First-principles data

Task: estimate the LC-ωPBE-D3(BJ)/SMD//B3LYP-D4 with no outer waters result for the aqueous conversion of [La(OH)2(H2O)5]⁺ (distorted pentagonal bipyramidal, singlet) to [La(OH)2(H2O)3]⁺ (square pyramidal, singlet) (reaction balanced with liquid water) (remark: not checked against measurements).
Answer: standard Gibbs free energy change at 25 °C -17.5 kJ mol⁻¹